In experiments on O4VZn2 (Fd-3m), the density is 5200 kg/m³. monoclinic O4VZn2 (C2/m, #12) was studied in PBEsol, where its a equals 10.77 Å, its b lattice parameter equals 3.028 Å, its lattice parameter c equals 5.080 Å, its mass per unit volume equals 5.221 g/cm3, its average nearest-neighbor distance ⟨d_NN⟩ equals 1.886 Å and its conventional unit-cell parameter β equals 109.4 °.
Within PBE0, tetragonal AsLuO8VY (I-4m2, #119) is found to have a computed energy gap of 5.82 eV.
tetragonal AgTiZr2 (P4/mmm, #123) was studied in PBEsol (remark: without LO-TO splitting), where its highest Γ-point phonon frequency equals 248 cm⁻¹.
Within r2SCAN+D3(BJ), gray arsenic (R-3m, #166) (-3% uniaxial strain along [11-20], other dimensions held) is found to have a lowest ω_opt(Γ) (< 0 if imaginary) of 180.8 cm⁻¹.
Within PBEsol, Rb2ZrCl4Br2 (I4/m) is found to have an incompressibility of 10 GPa.
Hg3S2Te (Imm2) was studied in Stillinger-Weber (force field) (remark: without LO-TO splitting), where its highest Γ-point phonon frequency equals 343 cm⁻¹.
Ti4CN3 (Pmmm) was studied in PET-OMat-S (machine-learned potential) (remark: without LO-TO splitting), where its highest Γ-point phonon frequency equals 654 cm⁻¹.
Within r²SCAN, tetragonal Ga3La2Sr (P4/mmm, #123) is found to have an E_f of -0.54 eV per atom.
rhombohedral rhenium diboride (R-3m, #166) was studied in r2SCAN+SOC, where its computed energy gap equals 0.00 eV.
orthorhombic La2MgSr (Pmm2, #25) was studied in r2SCAN+SOC, where its electronic density of states near the Fermi level (within about 0.2 eV) equals 1.127 states/eV per atom and its ⟨v_F⟩ equals 2.745 10⁵ m/s.
GaAl3P3As (Amm2) was studied in PBEsol, where its volume per atom equals 21.0 Å³ per atom.
Within vdW-DF2, tetragonal Ba2O4V (I4/mmm, #139) is found to have a magnetization M of 0.14 Bohr magnetons per atom.
Within PBEsol, Cu2HgTiSe2Te2 (Fmm2) is found to have a lowest ω_opt(Γ) (< 0 if imaginary) of 26.59 cm⁻¹.
Within r2SCAN+SOC, monoclinic NbPt2Ta (C2/m, #12) is found to have a volume per atom of 16.2 Å³ per atom.
tetragonal Mo2Ti (P4/nmm, #129) was studied in HISS, where its electronic density of states near the Fermi level (within about 0.2 eV) equals 0.704 states/eV per atom.
Within HSE06, Hf2Nb3N4 (P-3m1) is found to have a computed energy gap of 0.00 eV.
Experiment gives unstrained Mg2TiO4 (spinel, Fd-3m) a static permittivity of 14 (293 K, at 1 MHz). Within r²SCAN, trigonal magnesium orthotitanate (P-3m1, #164) (+1.5% shear strain between [1-100] and [0001]) is found to have a low-frequency dielectric constant of 9.5.
orthorhombic BaMg2S3SeSr (Pmm2, #25) was studied in PBEsol, where its E_f equals -1.74 eV per atom.
MgHfPd2 (Fm-3m) was studied in PBEsol, where its electronic density of states near the Fermi level (within about 0.2 eV) equals 0.576 states/eV per atom and its ⟨v_F⟩ equals 6.086 10⁵ m/s.
InAl2NP2 (Imm2) (at 2 GPa) was studied in MN15, where its computed energy gap equals 3.25 eV.
Within PBEsol, cubic Hf2IrNi (Fm-3m, #225) is found to have an electronic density of states near the Fermi level (within about 0.2 eV) of 0.800 states/eV per atom.
orthorhombic AlGa3PSb3 (Pmm2, #25) was studied in r²SCAN, where its E_f equals -0.29 eV per atom.
tetragonal Ga2GeS (I-42d, #122) (at 4 GPa) was studied in HSE06, where its computed energy gap equals 1.86 eV.
orthorhombic MoTa3W2 (Cmm2, #35) was studied in TM, where its volume per atom equals 16.7 Å³ per atom.
cubic RhRuSnZn (F-43m, #216) was studied in HSE06 (remark: without LO-TO splitting), where its highest Γ-point phonon frequency equals 211 cm⁻¹.
Sr3ZnGa3Si2 (P-62m) was studied in TM, where its computed energy gap equals 0.00 eV.
Within PET-OMAD-S (machine-learned potential), monoclinic Ge5S2SnTe4 (Cm, #8) is found to have a volume per atom of 24.8 Å³ per atom.
tetragonal La2NSc2Si2 (I4/mmm, #139) was studied in r²SCAN, where its phonon-limited basal-plane resistivity at room temperature equals 154.1 μΩ·cm, its phonon-limited electrical resistivity ρ_c at room temperature equals 175.6 μΩ·cm, its electron-phonon coupling constant λ equals 0.585 and its electronic mean free path ℓ at room temperature equals 1.613 nm.
Within r²SCAN, orthorhombic AlRu3Ta (Cmcm, #63) is found to have a volume per atom of 14.4 Å³ per atom.
Within r²SCAN, tetragonal MgPt2ScY (I-4m2, #119) (+0.5% biaxial strain in the (001) plane) is found to have a computed energy gap of 0.00 eV.
ZrAuAl (P63/mmc) (-3% uniaxial strain along [11-20]) was studied in r²SCAN, where its volume per atom equals 18.3 Å³ per atom.
tetragonal AlInP2 (P-4m2, #115) (at 1 GPa) was studied in GFN1-xTB (tight binding), where its volume per atom equals 23.5 Å³ per atom.